Computed values

| Crystal | Symmetry | System | Functional | Remark | Result |
|---|---|---|---|---|---|
| Lu$_4$Sc$_2$CoO$_{12}$ | #1 | - | MACE-MPA-0 (machine-learned potential) | without LO-TO splitting | highest optical phonon frequency at Γ 586 cm^-1 |
| IrAl$_8$ | #139 | ε$_{biax}$ = -2.25% in the (110) plane, all other strains zero | HSE | - | computed band gap 0.00 eV |
| LaY$_2$Co$_4$Sn$_2$ | #12 | - | r²SCAN | - | ρ$_{calc}$ 7.092 g/cm^3; average nearest-neighbor distance 2.561 Å; a-axis lattice constant 10.43 Å; unit-cell edge length b 4.207 Å; cell parameter along the c axis 8.473 Å; conventional unit-cell parameter β 95.72 ° |
| SrLa$_2$Ag$_3$Au$_3$ | #189 | constrained to the SrLa$_2$Cu$_3$Ag$_3$ lattice | r²SCAN | - | DOS within ~0.2 eV of E$_F$ 0.576 states/eV per atom |
| La$_3$IrNi$_2$Pb$_3$ | #189 | biaxial ε$_∥$ = -2.25%, (0001) plane | PET-MAD-S 1.6 (machine-learned potential) | - | E$_{strained}$ − E$_{unstrained}$ 8.818 meV atom⁻¹; mean in-plane stress σ$_∥$ (positive = tensile) -2.571 GPa |
| Mg$_4$ZnS$_5$ | #166 | - | HSE | - | computed direct gap E$_g$,dir 3.342 eV; median energy of optical transitions 7.612 eV |
| Cd$_2$Hg$_2$STe$_3$ | #156 | - | GGA-PBEsol | without LO-TO splitting | highest optical phonon frequency at Γ 261 cm^-1 |
| RhPdBi | #129 | - | HSE | without LO-TO splitting | highest optical phonon frequency at Γ 218 cm^-1 |
| Ba$_2$CdS$_3$ | #164 | - | SevenNet-0 (machine-learned potential) | - | E$_{form}$ -1.54 eV atom⁻¹ |
| CaCu$_2$Al | #194 | - | r²SCAN | - | E$_{form}$ -0.28 eV atom⁻¹ |
| FeO4 | C2/c | at 1.5 GPa | ωB97X | - | computed direct gap E$_g$,dir 6.662 eV; median energy of optical transitions 9.376 eV |
| Mn$_2$HgS$_2$Te | #44 | - | r²SCAN | not the ground state | hole conductivity effective mass (directional harmonic mean) 0.204 m₀; max. atomic spin moment m$_s$ 4.303 μB |
| IrTe$_6$Br$_3$ | #167 | - | rev-vdW-DF2 | - | computed band gap 0.94 eV |
| CrSi$_2$ | #70 | [010]–[100] shear strain: +2.25% | HSE | - | average nearest-neighbor distance 2.440 Å; minimum distance from Cr to its nearest neighbors 2.440 Å; maximum first-shell bond length around chromium 2.532 Å |
| Cd$_2$Hg$_4$S$_3$Se$_3$ | #8 | biaxial ε$_∥$ = -2.4%, (100) plane | HSE | - | computed direct gap E$_g$,dir 0.524 eV |
| Mg$_3$Nb$_2$S$_8$ | #12 | - | TPSS | - | computed band gap 1.82 eV |
| Sr2CoVO6 | Fm-3m | - | r²SCAN | - | E$_{form}$ -2.62 eV atom⁻¹ |
| MgHg$_5$Te$_6$ | #156 | - | MVS | - | computed band gap 1.23 eV |
| RbAuC2 | P4/mmm | - | SOGGA11 | doubtful: it relaxed to a cell whose proportions differ from the given one's by over 8% | atomic volume 33.1 Å³/atom |
| In$_3$AlP$_2$Sb$_2$ | #6 | - | PET-MAD-S 1.6 (machine-learned potential) | - | E$_{form}$ -0.28 eV atom⁻¹ |
| Mo$_3$Hf$_2$Ta$_3$C$_8$ | #10 | - | r²SCAN | - | bulk modulus 318 GPa |
| Sc3Au2Zn2In2 | Cm | on the lattice of Sc3Au2Al2Zn2 | r²SCAN | - | DOS within ~0.2 eV of E$_F$ 0.416 states/eV per atom; Hill-averaged shear modulus G$_H$ 59.48 GPa; VRH-averaged elastic modulus E 155.1 GPa; Poisson's ratio (Voigt–Reuss–Hill average) 0.304; speed of sound (longitudinal, polycrystalline) 4.808 km/s; v$_t$ (polycrystal) 2.552 km/s |
| Mg$_2$ZrPbO$_6$ | #146 | biaxial ε$_∥$ = +1%, (0001) plane | GGA-PBEsol | doubtful | hole conductivity effective mass (directional harmonic mean) 2.225 m₀ |
| Al2Ga2Sb3As | P3m1 | - | SCAN | doubtful: it includes the strain energy of another functional's geometry | E$_{form}$ -0.23 eV atom⁻¹ |